## SiH₂I₂* → SiH₂I* + I* step on Co/Si-terminated CoSi(100) carrying 3.2 preadsorbed N,N'-dimethylacetamidinate (Me-amd) ligands per nm², 1.56 nm² cell, Me-amd: N,N'-dimethylacetamidinate
r2SCAN+rVV10//rev-vdW-DF2 results
remark: the same calculation in rev-vdW-DF2 missed its lab check on clean surfaces' barriers; the layer has a lower arrangement that the search missed; the saddle has no imaginary mode on a rigid slab; any barrier to entering the layer is left out; the saddle is mainly another motion than the bond's breaking; the slab's lower magnetic state isn't used
energy of the transition state relative to the gas-phase reactant: -0.26 eV

## monoclinic HfO₂, vacancy–W defect pair (Va_O–W_Hf), on the O site with 4 Hf neighbours at a mean 2.20 Å, net spin 2 μB at charge 0 and 3 μB at charge -1, in a metastable form at charge -1
DD-r2SCAN results
remark: the host also self-traps holes; such values missed their lab check
emission width at 0 K (hole capture at charge -1): 0.46 eV

## baddeleyite (ZrO₂), vacancy–Mg defect pair (Va_O–Mg_Zr), charge -1, spin 1/2, on the O site with 3 Zr at a mean 2.09 Å, about C1 symmetry, nucleus: O with 4 Zr at 2.16 to 2.28 Å, 2.23 Å from the atom with the most spin
DD-PBE0 on HSE06 geometries results
isotropic ¹⁷O hyperfine coupling a: -6.92 MHz
axial ¹⁷O hyperfine coupling b (A∥ = a + 2b): -1.51 MHz
quadrupole coupling eQVzz/h of ¹⁷O: -0.59 MHz
net spin on the atom (in its Voronoi cell): 0.011 electrons

## bare Al(111) substrate, ordered monolayer of the alkyne C8H6 (R-C≡CH → RCC* + ½ H2, R = phenyl), 3.63 molecules per nm², 1 per cell
r2SCAN+rVV10 on rev-vdW-DF2 geometries results
remark: this kind of calculation missed its lab check; such changes were mostly too negative; a thicker slab binds a little more weakly
change in work function on coating: -1.13 eV

## β-Si₃N₄(0001) with 6.0 NH₂/nm² and 6.0 NH/nm², band of the Si-N stretch of NH2 bonded to Si (mixed with the rock of CH3 bonded to Si; one mode per cell) at the reacting site after the step N-H* + SiMe3Cl → N-SiMe3* + HCl, 1.5 nm² cell
PBEsol results
remark: such values missed their lab check in r2SCAN+rVV10; the product may have lower forms
harmonic wavenumber: 839 cm-1

## Si-doped polar orthorhombic Hf₀.₇₅Zr₀.₂₅O₂ (Pca2₁) with Si on 6.25% of cation sites, stress-free, one quasi-random Hf23Zr7Si2O64 cell, uniform polarization reversal with the polar and spacer layers swapping roles
PBEsol results
remark: the same calculation in r2SCAN+rVV10 missed its lab check; real films switch at far lower fields
intrinsic coercive field from the path's steepest slope (forward): 9.0 MV/cm
intrinsic coercive field from the path's steepest slope (backward): 8.9 MV/cm

## CH3CH(CH3)CH3 adsorbed on Al/Cu-terminated η2-CuAl(001) (axes b < c < a)
r2SCAN+rVV10//rev-vdW-DF2 results
remark: the same calculation in rev-vdW-DF2 missed its lab check on binding energies
harmonic free energy of adsorption at 10 Pa (200 °C): 0.68 eV
harmonic free energy of adsorption at 10 Pa (300 °C): 0.89 eV
harmonic free energy of adsorption at 10 Pa (400 °C): 1.11 eV

## amorphous Ga-Zn mixed oxide with a molar Ga-to-Zn ratio of 1:2, O atom (bonded to 2 Ga and 1 Zn; 3.80 Å from the defect) at an O vacancy with one H 2.6 Å away (charge -1; as H on metal; the missing O was bonded to 4 Zn; the metals nearest to the vacant site are Zn at 1.5 Å, Zn at 1.6 Å, Zn at 1.8 Å, Zn at 2.1 Å and Zn at 3.5 Å)
HSE06 on r2SCAN geometries results
remark: such values missed their lab check; a learned potential made the glass; metals trap two of the electrons, and in HSE06 such forms are almost never as stable as charge +1
quadrupole coupling C_Q of ¹⁷O: 4.47 MHz

## bare (110) surface of RuAl, ordered monolayer of the thiol C18H38S (R-SH → RS* + ½ H2, R = octadecyl), 5.32 molecules per nm², 2 per cell
rev-vdW-DF2 results
remark: not checked against measurements; r2SCAN+rVV10's magnetism here may be an artefact
reaction energy per molecule (from the uncoated surface and the gas, negative if favourable): -3.40 eV
reaction energy per area (from the uncoated surface and the gas, negative if favourable): -18.1 eV/nm²
work function of the uncoated surface: 4.96 eV

## water-induced Si–O bond rupture facilitated by aqueous H₃PO₄ in the organosilicate low-k model compound Si(CH₃)₂(OH)-OH, 3 further explicit waters, etchant at 1 mol/L, direct path with no adduct
ωB97M-V/C-PCM//B3LYP-D4 results
remark: this method missed its lab check
Gibbs energy barrier at 25 °C (largest rise from the reactants or any minimum reached first): 86.3 kJ/mol
log10 of the Eyring rate per bond in s⁻¹ (25 °C, 1 mol/L of etchant): -2.3

## reactant complex of the gas-phase silylation MoO2(acac)2 + SiH2Cl2 → MoO2(SiHCl2)(acac) + Hacac, singlet; Hacac: acetylacetone (enol), acac: acetylacetonate
r2SCAN-D4//ωB97X-D3(BJ) results
remark: not checked against measurements
enthalpy at 298 K relative to the separated reactants: -26.1 kJ/mol

## OsHfGe (P-62m)
TASK results
remark: not checked against measurements; the lattice has imaginary phonons at 295 K in one or more functionals
Fermi surface area summed over both spins: 18.9 Å⁻²
mean Fermi velocity: 6.17 ×10⁵ m/s
density of states at the Fermi level: 0.361 states/(eV atom)